MnMoVW [P4_2/mmc], under uniaxial strain of -1% in the [001] direction; DFT (PBEsol); density of states within about 0.2 eV of the Fermi level: 0.475 states/eV per atom; energy relative to the unstrained cell: 1.875 meV/atom; uniaxial stress, positive in tension: -4.414 GPa